{"formula": "4H-SiC(0001) surface with each topmost Si atom terminated by one H", "case": "band of the bend of SiH bonded to three C (8 modes per cell) at the reacting site after the step Si-H* + Hf(NMe2)4 → Si-Hf(NMe2)3* + HNMe2, simulation cell of 1.0 nm²", "xc": "DFT (PBEsol)", "remark": "the product may have lower forms; less sure, as it couples to atoms that were held", "intensity-weighted band center in the harmonic approximation [1/cm]": 729}
{"formula": "w-AlN", "case": "magnesium at the aluminum position paired with scandium at the aluminum position, charge 0, spin 1/2, about Cs symmetry, nucleus: Al with 4 N at 1.87 to 1.91 Å, 1.91 Å from the atom with the most spin, mean of 2 alike", "xc": "DD-PBE0 on HSE06 geometries", "remark": "the isotropic part lacks core polarization", "isotropic hyperfine parameter a for ²⁷Al [MHz]": -25.3, "axial part b of the aluminum-27 hyperfine interaction (A∥ = A_iso + 2b) [MHz]": 1.15}
{"formula": "low quartz (SiO2)", "case": "aluminum at the silicon position paired with gallium at the silicon position, charge -1, spin 1/2, about C1 symmetry, nucleus: Si with 4 O at 1.58 to 1.62 Å, 3.91 Å from the atom with the most spin", "xc": "PBEsol on HSE06 geometries", "integrated spin magnetization in the atom's Voronoi volume [electrons]": 0.001}
{"formula": "Ge(100)-(2×1):H with one H per dimer atom", "case": "etch step (*Ge)2(*GeH)Ge• + CH2F2(g) → (*Ge)2(*GeH)GeF + CH2F(g) (the dangling bond taking F from CH2F2), in-plane cell area of 1.28 nm²", "xc": "transition-state theory on HSE06-D3(BJ)//r²SCAN+rVV10", "remark": "this method missed its lab check on barriers; semilocal DFT tends to lower or remove radicals' barriers", "log₁₀ of the barrier-crossing rate (s⁻¹ per free site) from the gas phase at 25 °C and 1 Torr": -18.4, "log₁₀ of the barrier-crossing rate (s⁻¹ per free site) from the gas phase at 250 °C and 1 Torr": -9.1, "log₁₀ of the barrier-crossing rate (s⁻¹ per free site) from the gas phase at 600 °C and 1 Torr": -3.9, "log10 of the rate constant in s⁻¹ for reaction from the adsorbed state at 25 °C": -11.0, "log10 of the rate constant in s⁻¹ for reaction from the adsorbed state at 250 °C": -0.8}
{"formula": "amorphous oxide with a metal composition of In:Ga:Zn = 2:3:1", "case": "O atom (bonded to 2 Ga and 1 Zn; 3.48 Å from the defect) at interstitial H (charge +1; as a hydroxyl; nearest metals Ga at 2.5 Å, In at 2.6 Å, Zn at 2.7 Å, In at 2.8 Å and Ga at 2.8 Å)", "xc": "LAK on r²SCAN geometries", "remark": "such values missed their lab check; a learned potential made the glass", "¹⁷O QCC (C_Q) [MHz]": 5.28}
{"formula": "clean InAs(110)", "case": "etch step CF3I(g) → CF3 (on 1 In) + I (on 1 As) (CF3I breaking its C-I bond), cell area 1.57 nm²", "xc": "r²SCAN+rVV10", "zero-point energy contribution to the activation energy from the adsorbed state [eV]": -0.04, "zero-point contribution to the energy of the transition state above the separated reactants [eV]": -0.03, "zero-point energy correction to the pre-reaction adsorption energy [eV]": 0.01, "zero-point contribution to the reaction energy, referenced to the separated reactants and taken to the product [eV]": -0.01}
{"formula": "monoclinic Ga2O3", "case": "phosphorus at the oxygen position, on the O site with 4 Ga neighbours at a mean 2.01 Å, and after taking an electron on the O site with 3 Ga neighbours at a mean 1.87 Å, net spin 0 μB at charge +7 and 1 μB at charge +6", "xc": "HSE06 hybrid DFT", "remark": "it has rearranged away from the named sites; the same atoms are lower as another defect; one charge is never the lowest (negative U); an unsure charge correction; one vibration describes it poorly; the host also self-traps holes; such barriers missed their lab check, and real ones can be far lower", "classical activation energy for hole capture at charge +6, from the CC diagram [eV]": 0.41}
{"formula": "RuTi", "sg": "Pm-3m", "case": "iridium diffusion by exchange with a vacancy, replacing ruthenium, with a ruthenium-site vacancy as its partner", "xc": "PBEsol on r²SCAN geometries", "remark": "the same calculation in r2SCAN missed its lab check; an upper bound", "Q at fixed vacancy concentration [eV]": 4.40}
{"formula": "SiH2(NEt2)2 adsorbed on bare rutile SnO2(110)", "case": "associative (non-dissociative) adsorption at 0.58 nm⁻²", "xc": "r²SCAN+rVV10", "remark": "not checked against measurements; depends on the slab's thickness; at best metastable, as a reacted form is lower in r2SCAN+rVV10", "E_slab+ads − E_slab − E_ads,free [eV]": -1.98}
{"formula": "cleavage of the In–As bond by aqueous OH⁻ in the In(OH)2(H2O)-AsH2 cluster model of InAs", "case": "no extra explicit H2O, [etchant] = 1 M, hydrolytic pathway", "xc": "ωB97M-V/C-PCM//B3LYP-D4", "remark": "this method missed its lab check; the change with temperature is unreliable; the metal has fewer neighbors than in many solids, so may react far more easily than its film; the metal may hold too few waters; with so few waters the barrier may be far off; ωB97M-V's barriers on metals are below measured ones", "log10 of the Eyring rate constant per bond (s⁻¹) at 80 °C and 1 M etchant": -2.6}
{"formula": "dissociation of adsorbed SiHCl3 into adsorbed SiHCl2 and Cl on Ni/Si-terminated NiSi(111) with 7.8 preadsorbed Ni atoms per nm²", "case": "A = 1.16 nm²", "xc": "harmonic transition-state theory on rev-vdW-DF2", "remark": "this method missed its lab check on clean surfaces' barriers; an adsorbed state may be short-lived; only an estimate, as no saddle converged", "log₁₀(k_−1/s⁻¹), reverse step, per site with θ = 1 for each reacting adsorbate, T = 300 °C": 1.0}
{"formula": "near-interfacial O_i defect in an a-Al2O3/a-InGa3Zn2O8 stack", "case": "interface 1, depth 5.8 Å (a-InGa3Zn2O8), coordinated by 1 O at charge +2 and by 1 Ga, 2 In, 1 Zn at charge -2", "xc": "HSE06 hybrid DFT", "remark": "one site in one model; a metastable level; the defect moves or rebonds away from this site; its depth differs with its charge; this method missed its lab check", "vertical charge transition level above the VBM of amorphous InGa3Zn2O8 (charge -1 → -2) [eV]": 2.39, "reorganization energy in the final charge state, q = -1 → -2 [eV]": 1.36, "configuration coordinate displacement ΔQ for the -1/-2 transition [amu^½ Å]": 4.5}
{"formula": "reaction TaCp2N* → TaCp2* + N* on N-terminated ε-TaN(10-11)", "xc": "RPBE//rev-vdW-DF2", "remark": "this method puts whole depositions too far uphill; an adsorbate's ring lies on the surface, and has nearly left its metal", "reaction energy for separately adsorbed reactants and products [eV]": 0.19}
{"formula": "cleavage of the Al–N bond by aqueous OH⁻ in the AlCl2(H2O)-NHAl(OH)2(H2O) cluster model of AlN", "case": "1 M etchant, +3 explicit H2O, hydrolytic cleavage", "xc": "LC-ωPBE-D3(BJ)/SMD//B3LYP-D4", "remark": "this method missed its lab check; the metal has fewer neighbors than in many solids, so may react far more easily than its film; the metal may hold too few waters; ωB97M-V's barriers on metals are below measured ones; forms with a further bridge, which can be much lower, were left out", "ΔG‡(25 °C, largest rise from reactants or any earlier minimum) [kJ mol⁻¹]": 39.8, "log10 of the Eyring rate constant per bond (s⁻¹) at 25 °C and 1 M etchant": 5.8}
{"formula": "SiH2Cl2* dissociation into SiHCl2* and H* on Si-terminated NiSi2(111) with 15.6 preadsorbed Ni atoms per nm²", "case": "A = 1.15 nm²", "xc": "harmonic transition-state theory on optB88-vdW//rev-vdW-DF2", "remark": "the same calculation in rev-vdW-DF2 missed its lab check on clean surfaces' barriers", "log₁₀(k_−1/s⁻¹), reverse step, per site with θ = 1 for each reacting adsorbate, T = 300 °C": 13.1, "log10 of the reactive sticking coefficient at 300 °C": 0.0}
{"formula": "a-In-Zn-O (In:Zn = 2:1) containing an O_i defect", "case": "at a site where it rests at charge 0 as a peroxide ion, with O bonded to Zn at 2.02 Å, In at 2.31 Å, and O bonded to In at 2.12 Å, Zn at 2.15 Å, Zn at 2.16 Å", "xc": "HISS", "remark": "a learned potential made the glass; not checked against measurements, and a related check on crystals missed; a single hole may be bound too weakly; one site in one model; includes a lasting rearrangement of the glass; a lower form of another sort isn't counted", "Ec − ε(−1/−2) [eV]": 1.58, "ε(−1/−2) − Ev [eV]": 1.16}
{"formula": "MeCpH adsorbed on Si-terminated ZrSi2(021) (axes c < a < b)", "case": "MeCpH: 1-methylcyclopentadiene", "xc": "rev-vdW-DF2", "shortest adsorbate-to-substrate C–Si bond distance [angstrom]": 1.99, "longest intra-adsorbate C-C bond length [angstrom]": 1.56}
{"formula": "clean Si(001)-2×1", "case": "band of the antisymmetric Si-H stretch of SiH2 bonded to C and Si (one mode per cell) at the reacting site after the step Si2H6(g) → Si2H5* + H* (at the two atoms of one dimer (bare Si and bare C)), 2.4 nm² cell", "xc": "DFT (PBEsol)", "remark": "not checked against measurements; the product may have lower forms", "surface-normal component of the infrared intensity per cell [km/mol]": 0.3}
{"formula": "amorphous ternary oxide containing gallium and zinc in a mole ratio of 2 to 1", "case": "H atom (neighbours Ga at 1.57 Å (which has 3 O), Ga at 1.91 Å (4 O), Zn at 2.24 Å (3 O); nearest O at 2.47 and 2.57 Å; H at 2.18 Å) at an O vacancy holding two H (charge 0; as two H on metals; the missing O was bonded to 2 Ga and 1 Zn; nearest metals Ga at 1.7 Å, Zn at 1.8 Å, Ga at 2.1 Å, Ga at 3.0 Å and Ga at 3.3 Å)", "xc": "LAK on r²SCAN geometries", "remark": "such values missed their lab check, which had only other elements; a learned potential made the glass", "C_Q (e²qQ/h) of ²H [MHz]": 0.092, "η (EFG)": 0.04}
{"formula": "amorphous In-Zn oxide (In:Zn = 5:1)", "case": "In atom (bonded to 6 O at 2.08 to 2.32 Å), defect-free, quenched sample 5", "xc": "r²SCAN with semicore states", "remark": "such values missed their lab check, which had only other elements; a learned potential made the glass", "QCC C_Q for In-115 [MHz]": 220}
{"formula": "hexagonal La2O3", "case": "silicon at the lanthanum position paired with zirconium at the lanthanum position, charge +1, spin 1/2, about Cs symmetry, nucleus: La with 7 O at 2.37 to 2.72 Å, 5.76 Å from the atom with the most spin, mean of 2 alike", "xc": "HSE06 hybrid DFT", "remark": "this charge is never the stable one", "integrated spin magnetization in the atom's Voronoi volume [electrons]": 0.001}
{"formula": "amorphous ternary oxide containing gallium and zinc in a mole ratio of 5 to 1", "case": "O atom (bonded to 3 Ga; 3.35 Å from the defect) at interstitial H (charge +1; as a hydroxyl; nearest metals Ga at 2.4 Å, Ga at 2.5 Å, Ga at 2.9 Å, Ga at 3.1 Å and Zn at 3.3 Å)", "xc": "r2SCAN meta-GGA", "remark": "not checked against measurements; a learned potential made the glass; without the cell's charged background, about 0.2 eV higher per unit of positive charge; with the core hole its sign may differ", "initial-state chemical shift of the O 1s binding energy from its mean in the defect-free film [eV]": 0.08, "ΔEB(O 1s, initial state) with respect to the same site in the defect-free cell [eV]": -0.04}
{"formula": "oxidative addition PtCl2(CO)2(g) + HBr(g) → PtHBrCl2(CO)2(g)", "xc": "ωB97M-V//ωB97X-D3(BJ)", "remark": "this method missed its lab check on transition metals' reaction enthalpies", "enthalpy change of the reaction at 298 K [kJ mol⁻¹]": 86.7, "Gibbs free energy of reaction at 100 °C and 1 bar [kJ mol⁻¹]": 136.1, "Gibbs free energy of reaction at 200 °C and 1 bar [kJ mol⁻¹]": 149.9, "Gibbs free energy of reaction at 300 °C and 1 bar [kJ mol⁻¹]": 163.7, "Gibbs free energy of reaction at 400 °C and 1 bar [kJ mol⁻¹]": 177.5}
{"formula": "baddeleyite (ZrO2)", "case": "tantalum at the zirconium position paired with yttrium at the zirconium position, charge +1, spin 1/2, about C1 symmetry, nucleus: Ta with 7 O at 1.91 to 2.23 Å, part of the defect, 3.71 Å from the atom with the most spin", "xc": "r²SCAN on HSE06 geometries", "integrated spin magnetization in the atom's Voronoi volume [electrons]": -0.002}
{"formula": "Cu(001)/P4mm-PbZr0.5Ti0.5O3(001)/Cu(001) junction in short circuit", "case": "16 cation planes thick, ending in (Zr,Ti)O2 below and PbO above, ordered alloy, fcc Cu strained to fit the film, single domain, polarized toward the top interface", "xc": "LDA on r²SCAN+rVV10 geometries", "remark": "the same calculation in HSE06 missed its lab check", "n-type SBH (polarization away from the interface) [eV]": 1.16, "n-type SBH (polarization into the interface) [eV]": 0.70, "depth of the valence-band maximum below the electrode Fermi level (P away from the interface) [eV]": 1.19, "Schottky barrier for holes ΦBp (P toward the contact) [eV]": 1.65}
{"formula": "cyclo[CH(CH2CH3)CH2CH2CH2CH2] adsorbed on Rh(100)", "xc": "r²SCAN+rVV10//rev-vdW-DF2", "remark": "the same calculation in rev-vdW-DF2 missed its lab check on binding energies", "Gibbs adsorption energy within the harmonic approximation at 200 °C and 10 Pa [eV]": 0.07, "Gibbs adsorption energy within the harmonic approximation at 300 °C and 10 Pa [eV]": 0.33, "Gibbs adsorption energy within the harmonic approximation at 400 °C and 10 Pa [eV]": 0.59}
{"formula": "a 6-atom Zn cluster on monolayer 1T-SnS2", "case": "unreacted with the surface", "xc": "HSE06+D3(BJ)//r²SCAN+rVV10", "remark": "the same calculation in r2SCAN+rVV10 missed its lab check; the flat form isn't level", "heaped or upright minus flat-lying energy difference [eV]": 0.19}
{"formula": "layer of SiO2 on top of Si3N4", "case": "added Sb atom (bonded to 3 N at 2.11 to 2.43 Å and 1 Si at 2.62 Å; 6.5 Å into the amorphous Si3N4 from the interface) at a Si dangling bond (backed by three N) with Sb in place of the Si (charge -2; 6.5 Å into the amorphous Si3N4 from the interface) in a stack", "xc": "HSE06 ΔSCF", "remark": "atoms' shifts narrowly missed their lab check; one small model of the interface; the defect has rebonded away from its first site", "Sb 3d BE shift with respect to SbH3 vapour (energy zero: a-Si3N4 valence band maximum for the solid, vacuum level for the vapour) [eV]": -9.46}
{"formula": "HfSiO4", "sg": "I41/amd", "case": "Mn on Hf's site, charge 0, spin 3/2, about C2v symmetry, nucleus: Mn with 6 O at 1.91 to 2.11 Å, part of the defect and with the most spin", "xc": "DD-PBE0 on HSE06 geometries", "remark": "transition-metal guests' couplings missed their lab check; the orbital term is left out, and may be large", "A_iso(⁵⁵Mn) [MHz]": -143, "dipolar part T of the ⁵⁵Mn hyperfine interaction (A∥ = a_iso + 2T) [MHz]": 5.80}
{"formula": "Ta", "sg": "Im-3m", "case": "interstitial boron atom, minimum-energy position, 6 Ta around B, α-B (rhombohedral) as the B source", "xc": "RPBE on rescaled r²SCAN geometries", "remark": "the same calculation in r2SCAN missed its lab check on heats of solution", "solution energy without ZPE correction [eV]": -0.02}
{"formula": "cyclo[C(CHCH3)CHCHCHCH]* on Al-terminated Ni2Al3(10-11)", "xc": "detailed balance with unit sticking on RPBE//rev-vdW-DF2", "remark": "the same calculation in rev-vdW-DF2 missed its lab check on binding energies", "base-10 logarithm of the desorption rate constant in s⁻¹ at 200 °C": 2.3, "base-10 logarithm of the desorption rate constant in s⁻¹ at 300 °C": 5.1, "base-10 logarithm of the desorption rate constant in s⁻¹ at 400 °C": 7.0}
{"formula": "reaction Al(Me-amd)Cl* → Al(Me-amd)* + Cl* on Al-terminated NiAl(100)", "case": "Me-amd: N,N'-dimethylacetamidinate", "xc": "optB88-vdW//rev-vdW-DF2", "remark": "the same calculation in rev-vdW-DF2 missed its lab check", "intrinsic activation energy of the surface step, from the adsorbed reactant [eV]": 0.87}